Computed values

Calculations on HfMoO5 (space group Pm) with PW91 yield a hole mass (harmonic mean over directions) of 1.960 m_e.

With PBEsol, we obtain for LiNbO3-type LiTaO3 (remark: doubtful) a hole mass (harmonic mean over directions) of 1.841 m_e.